Y-Co-Al-Sn compound Y3CoAl3Sn2 in P-62m, no. 189 by optB88-vdW -> energy of formation -0.66 eV per atom
LiCuP2 (lithium copper phosphide) in C2/m, no. 12 by r2SCAN-L -> energy of formation -0.23 eV per atom
Y-Ag-Al compound YAgAl in P-62m, no. 189 by HSE06 (remark: doubtful: it includes the strain energy of another functional's geometry) -> energy of formation -0.46 eV per atom
Pt3TeS2Se3 in Cm by PBEsol (remark: doubtful: it includes the strain energy of another functional's geometry) -> energy of formation -0.37 eV per atom
Ta-Nb-Mo compound TaNb2Mo5 in I4/mmm, no. 139 by PET-OMat-S (machine-learned potential) -> energy of formation -0.11 eV per atom
Be4SeS3 in Amm2, no. 38 by r2SCAN -> energy of formation -1.10 eV per atom
SrPtSi2 (strontium platinum silicide) in R-3m, no. 166 by PBEsol -> energy of formation -0.78 eV per atom
W4SiGe7 in Imm2, no. 44 by PBEsol -> energy of formation -0.07 eV per atom
In2Au4SbBi in Fmmm, no. 69 by r2SCAN -> energy of formation -0.11 eV per atom
Ta3Si2 in P4/mbm by rMS-RPBEl -> energy of formation -0.53 eV per atom
CaHfO3 in Cmcm by LDA (remark: doubtful: it includes the strain energy of another functional's geometry) -> energy of formation -3.67 eV per atom [experiment: CaHfO3 (Pnma): formation enthalpy -3.755 eV/atom (298 K)]
IrSiSe in P21/c, no. 14 by PET-MAD-S 1.6 (machine-learned potential) -> energy of formation -0.64 eV per atom
GaB3N4 in Pm, no. 6 by r2SCAN+SOC (remark: doubtful: it includes the strain energy of another functional's geometry) -> energy of formation -0.82 eV per atom
CsCl2 in C2/m by BEEF-vdW -> energy of formation -1.51 eV per atom
In2GaAlSb3P in Cm, no. 8 by PBEsol -> energy of formation -0.12 eV per atom
Sr2TlInBr5Cl in P1, no. 1 by vdW-DF-cx -> energy of formation -1.94 eV per atom
CdGe2Cl6 in C2/m, no. 12 by r2SCAN+rVV10 -> energy of formation -1.07 eV per atom
Hf2SnNbSe8 (hafnium tin niobium selenide) in P3m1, no. 156 by rVV10 -> energy of formation -0.88 eV per atom
CsLaSe2 in R-3m by LAK (remark: doubtful: it includes the strain energy of another functional's geometry) -> energy of formation -2.07 eV per atom
Pt-Al-Pb compound PtAlPb in F-43m, no. 216 by RPA@r2SCAN -> energy of formation -0.41 eV per atom
IrPt3 in Pmmm by HSE06 -> energy of formation 0.06 eV per atom
NaAg2BiBr6 (sodium silver bismuth bromide) in R3, no. 146 by r2SCAN -> energy of formation -0.98 eV per atom
Y3Te2Se in P-3m1, no. 164 by RPA@r2SCAN (remark: doubtful: it includes the strain energy of another functional's geometry) -> energy of formation -1.66 eV per atom
Ti3S2Se2Te2 in P3m1, no. 156 by BEEF-vdW -> energy of formation -1.05 eV per atom